Simulation summary

formula & symmetry & system & functional & remark & result & measured \\
\hline
sodium calcium lanthanum fluoride (NaCaLaF$_{6}$) & P3 & -1% biaxial strain in the (0001) plane & DD-RSH-CAM & - & calculated min. direct gap 13.59 eV & - \\
In2O3 & R-3 & - & GW (G0W0@HSE06) & - & calculated min. direct gap 3.056 eV & In2O3 (cubic, Ia-3): band gap = 2.8 eV \\
Cd$_{3}$ZnSe$_{3}$Te & Cm & at 1.5 GPa & HSE06 & - & calculated min. direct gap 1.399 eV & - \\
Cu$_{4}$Zr$_{2}$Se$_{3}$S$_{3}$ & Cm & -4.5% biaxial strain in the (001) plane & MN15 & - & calculated min. direct gap 2.582 eV & - \\
Zn5S4Te & I-4 & - & BLYP+D3(BJ) & - & calculated min. direct gap 1.943 eV & - \\
B$_{2}$NP & P$\bar{4}$m2 & +3% biaxial strain in the (110) plane & evGW0@r2SCAN & - & calculated min. direct gap 2.402 eV & - \\
magnesium mercury selenide (MgHgSe$_{2}$) & I$\bar{4}$2d & -1% uniaxial strain along [001] & DD-r2SCANH & - & calculated min. direct gap 1.986 eV & - \\
HfSi3C4 & P-4m2 & - & mBEEF & - & calculated min. direct gap 1.385 eV & - \\
stannite CCdTS & - & - & PBEsol & doubtful: the gap is so narrow that the bands may be crossed or inverted & calculated min. direct gap 0.044 eV & band gap = 1.38 eV (tetragonal) \\
α-lithia & - & +2.25% shear strain between [001] and [110] & HSE06 & - & calculated min. direct gap 7.130 eV & - \\
K5CuSb2 & R-3m & - & HSE06 & - & calculated min. direct gap 1.559 eV & - \\
chalcopyrite copper gallium selenide & - & +2.25% biaxial strain in the (110) plane, other dimensions held & HSE06 & - & calculated min. direct gap 1.204 eV; energy difference ΔE with respect to the unstrained lattice 10.26 meV/atom; mean in-plane normal stress in the tension-positive convention 3.139 GPa & unstrained CuGaSe2 (chalcopyrite, I-42d): band gap = 1.67 eV \\
stannite BeCu$_{2}$SnS$_{4}$ & - & - & HSE06 & - & calculated min. direct gap 1.287 eV & - \\
GaAl$_{2}$P$_{2}$As & P3m1 & at 1.5 GPa & WC & - & calculated min. direct gap 1.591 eV & - \\
α-tin(II) selenide & - & - & PBEsol0 & - & calculated min. direct gap 1.904 eV & smallest direct gap = 1.3 eV \\
cesium indium bromide (CsInBr$_{2}$) & C2/c & - & PBEsol & - & calculated min. direct gap 2.210 eV & - \\
chalcopyrite lithium indium telluride & - & +1.6% biaxial strain in the (110) plane & MN15-L & - & calculated min. direct gap 1.795 eV & unstrained LiInTe2 (tetragonal, I-42d): band gap = 1.5 eV (direct) \\
BaCaZnBi2 & Cmc21 & +1.5% biaxial strain in the (001) plane & HSE12 & - & calculated min. direct gap 0.583 eV & - \\
RbTlSb2S4 & C2 & - & SG4 & - & calculated min. direct gap 1.150 eV & - \\
Sr$_{2}$Zn$_{2}$BiSbF$_{2}$ & P4mm & - & r2SCAN & doubtful: the gap is so narrow that the bands may be crossed or inverted & calculated min. direct gap 0.099 eV & - \\
LaCN2I & P21/m & - & PBEsol & - & calculated min. direct gap 1.998 eV & - \\
K$_{2}$Na$_{2}$MgZn$_{3}$P$_{4}$ & Fmm2 & +3% uniaxial strain along [100] & r2SCAN & - & calculated min. direct gap 1.231 eV & - \\
zinc-blende indium(III) phosphide & F$\bar{4}$3m & - & r2SCAN0 & - & calculated min. direct gap 2.266 eV & band gap = 1.35 eV (sphalerite, at Γ) \\
SiH$_{3}$I & Pmn2$_{1}$ & - & SG4 & - & calculated min. direct gap 3.689 eV & - \\